DFT results

When V3Rh (Pm-3n) is calculated with DFT (r2SCAN) (remark: doubtful), the N(E) within ~0.2 eV of E_F is 0.666 states/eV per atom.
When ordered Ga0.75Al0.25P (#8) ((001) biaxial strain, ε_∥ = +3%, ε_⊥ = 0) is calculated with MS2, the reciprocal of the direction-averaged inverse hole effective mass is 0.278 m₀.